Q: What does r2SCAN give for hexagonal SnTaTiC [P-6m2]?
A: The plasma frequency is 4.86 eV, the rms Fermi velocity is 4.95 ×10⁵ m/s, the resistivity times mean free path is 12.1 ×10⁻¹⁶ Ω m², the lowest plasma frequency is 2.92 eV, the highest plasma frequency is 5.59 eV and the resistivity times mean free path along best axis is 9.20 ×10⁻¹⁶ Ω m².

Task: estimate the r2SCAN result for tetragonal Pd14MnTa [P4/mmm].
Answer: sizes of spin moments (with spin-orbit coupling, Mn) 4.18 μB and net spin moment (with spin-orbit coupling) 5.15 μB per formula unit

Q: What does r2SCAN+rVV10 give for Sr2P2Se6 [P21/c]?
A: The elastic constant (C44) is 25.0 GPa, the elastic constant (C55) is 22.2 GPa, the elastic constant (C66) is 16.4 GPa, the elastic constant (C15) is -3.3 GPa, the elastic constant (C25) is 0.5 GPa and the elastic constant (C35) is 1.7 GPa.

Task: estimate the r2SCAN+rVV10 result for monoclinic CePb2NaTe4 [P2/m].
Answer: electron density of states mass 4.6 m_e, effective density of conduction states at 300 K 2.5e+20 per cm³, distance to the next conduction band of its spin 0.00 eV, distance to the conduction bottom of the other spin 0.52 eV, hole density of states mass 18 m_e and effective density of valence states at 300 K 2e+21 per cm³

Q: What does r2SCAN give for Sr3Au8Sn3 [Pnnm]?
A: The states at Fermi level with spin-orbit coupling is 0.30 per eV per atom.

Q: What does r2SCAN+rVV10 give for trigonal Bi2TeSeCl2 [P3m1]?
A: The electron density of states mass is 0.63 m_e, the effective density of conduction states at 300 K is 1.2e+19 per cm³, the distance to the next conduction band is 0.79 eV, the hole mass is 1.2 m_e, the hole density of states mass is 2.3 m_e and the effective density of valence states at 300 K is 8.8e+19 per cm³.

Q: What does HSE06 give for Cu6TaVTe8 [P-4m2]?
A: The calculated band gap is 1.39 eV.

Task: estimate the r2SCAN result for orthorhombic Ni6Ti5Zr [Cmmm].
Answer: mean Bader charge (Zr) 1.40 e, mean Bader charge (Ti) 1.28 e and mean Bader charge (Ni) -1.30 e

Task: estimate the r2SCAN result for cubic Cu3Gd3Sb4 [I-43d].
Answer: quadrupole coupling size (Cu) 0.782 MHz, highest NQR line (Cu) 0.395 MHz, field gradient Vzz (Sb) -16.7 ×10²¹ V/m², field gradient's asymmetry (Sb) 0.01, quadrupole coupling size (Sb) 219 MHz and highest NQR line (Sb) 65.8 MHz

Q: What does r2SCAN give for rhombohedral Sr3Ga2Se6O18 [R-3c]?
A: The distance to the next valence band is 0.00 eV.

Q: What does r2SCAN give for YRuAl [Pnma]?
A: The mean Bader basin volume (Y) is 15.2 Å³, the mean Bader basin volume (Ru) is 30.9 Å³ and the mean Bader basin volume (Al) is 10.6 Å³.

Task: estimate the r2SCAN result for BaNiIn4 [Cmcm].
Answer: mean Bader basin volume (Ba) 26.5 Å³, mean Bader basin volume (Ni) 17.4 Å³ and mean Bader basin volume (In) 26.4 Å³

Task: estimate the r2SCAN with spin–orbit coupling result for 1T-VS2 [P-3m1].
Answer: magnetic anisotropy constant -0.31 MJ/m³, magnetic anisotropy energy -0.10 meV per magnetic atom and spin magnetisation 0.22 T

Q: What does r2SCAN give for orthorhombic ZnAgLa2 [Pmm2]?
A: The electrons per atom (filled shells, Zn 3d) is 9.9 and the band centre from the Fermi level (filled shells, Zn 3d) is -7.16 eV.

Task: estimate the r2SCAN+rVV10 result for Pb2AcUS6 [R3].
Answer: magnetic moment 0.00 μB/atom

Q: What does r2SCAN give for monoclinic ZnNa2Si3O8 [P2_1]?
A: The formation energy is -2.65 eV/atom.